- a single Co adatom on Cu(100) with a quarter monolayer of O: RPBE (remark: the same calculation in r2SCAN+rVV10 missed its lab check on metal adatoms; the added element's arrangement is assumed) adatom adsorption energy E_ads (gas-phase atom as zero, negative if bound) -3.718 eV
- one adsorbed Si atom on an Al(100) substrate: RPBE (remark: not checked against measurements) adatom adsorption energy E_ads (gas-phase atom as zero, negative if bound) -4.184 eV
- a single Mg adatom on Si(111), with one F on each top Si atom: r²SCAN+rVV10 (remark: this method missed its lab check on metal adatoms; an idealized termination) adatom adsorption energy E_ads (gas-phase atom as zero, negative if bound) -0.949 eV
- one adsorbed Cl atom on an Mo(211) substrate: PBEsol (remark: not checked against measurements) adatom adsorption energy E_ads (gas-phase atom as zero, negative if bound) -4.860 eV